Computed values

We ran PBEsol on HSE06 geometries on the Mg(B) defect in zinc blende BN (charge 0, spin 1/2, about C3v symmetry, nucleus: N with 3 B at 1.50 to 1.51 Å and 1 Mg at 1.82 Å, 3.02 Å from the atom with the most spin, mean of 3 alike) and found that its a_iso(¹⁴N) is 0.42 MHz, its nitrogen-14 anisotropic hyperfine parameter (A∥ − a)/2 is 1.87 MHz, its ¹⁴N NQCC is -3.08 MHz and its integrated spin magnetization in the atom's Voronoi volume is 0.031 electrons.